{"compound": "SnGeS4", "space_group": "I41/a", "system": "sheet, 1 layer", "method": "rev-vdW-DF2", "remark": "doubtful", "hole effective mass (harmonic mean over directions) [m_e]": 0.755}
{"compound": "ZnSnO3", "space_group": "#155", "method": "DFT (LDA)", "hole effective mass (harmonic mean over directions) [m_e]": 1.641, "Hill-averaged shear modulus GH [GPa]": 64.43, "Hill-averaged Young's modulus [GPa]": 173.1, "stiffness matrix element C11 [GPa]": 301.3, "stiffness matrix element C12 [GPa]": 168.7, "stiffness matrix element C13 [GPa]": 120.8}
{"compound": "WSeTe", "space_group": "Pnnm", "method": "GLLB-SC", "hole effective mass (harmonic mean over directions) [m_e]": 0.515}
{"compound": "ordered CoBr2.5Cl0.5", "space_group": "#38", "method": "DFT (LDA)", "hole effective mass (harmonic mean over directions) [m_e]": 3.287}
{"compound": "MgCdZnO3", "space_group": "#8", "method": "DFT-r2SCAN", "remark": "doubtful", "hole effective mass (harmonic mean over directions) [m_e]": 0.774}
{"compound": "GaAl5Sb5As", "space_group": "#25", "method": "DFT-PBE", "hole effective mass (harmonic mean over directions) [m_e]": 0.260, "mixing energy relative to GaAl5As6 and GaAl5Sb6 in the Pmm2 structure [meV/atom]": 10.18}
{"compound": "BiSbSeTe2", "space_group": "C2/m", "system": "sheet, 3 layers", "method": "PBE+D3", "hole effective mass (harmonic mean over directions) [m_e]": 2.578}
{"compound": "K2AlInTe4", "space_group": "#121", "method": "DFT-r2SCAN", "hole effective mass (harmonic mean over directions) [m_e]": 0.651, "Hill-averaged shear modulus GH [GPa]": 12.52, "Hill-averaged Young's modulus [GPa]": 31.03, "highest phonon frequency at q = 0 for the cell used in the calculation [1/cm]": 303.1, "mixing energy relative to KInTe2 and KAlTe2 in the I4/mcm structure [meV/atom]": 2.967, "Hill-averaged Poisson ratio": 0.239}
{"compound": "MoSSe", "space_group": "#186", "system": "2D sheet, 3 layers", "method": "optB88-vdW", "remark": "doubtful: the gap is so narrow that the bands may be inverted", "hole effective mass (harmonic mean over directions) [m_e]": 1.108}
{"compound": "SnGeSSe", "space_group": "Pmc21", "method": "DFT-PBE", "hole effective mass (harmonic mean over directions) [m_e]": 0.319}
{"compound": "Y2Zr2O7", "space_group": "#227", "method": "LAK", "remark": "doubtful", "hole effective mass (harmonic mean over directions) [m_e]": 1.276}
{"compound": "Li4ZrPbO6", "space_group": "#5", "method": "AM05", "remark": "doubtful", "hole effective mass (harmonic mean over directions) [m_e]": 3.405}
{"compound": "K4BrCl3", "space_group": "Im-3m", "method": "r2SCAN+D4", "hole effective mass (harmonic mean over directions) [m_e]": 1.199, "mixing energy relative to KCl and KBr in the Pm-3m structure [meV/atom]": 8.272}
{"compound": "CdGeBrCl5", "system": "2D sheet", "method": "DFT-PBE", "remark": "doubtful", "hole effective mass (harmonic mean over directions) [m_e]": 3.022}
{"compound": "YScIn2N4", "space_group": "#12", "method": "DFT-PBE", "remark": "doubtful", "hole effective mass (harmonic mean over directions) [m_e]": 0.643}
{"compound": "ScAlO3", "space_group": "#155", "method": "DFT-PBE", "remark": "doubtful", "hole effective mass (harmonic mean over directions) [m_e]": 1.826}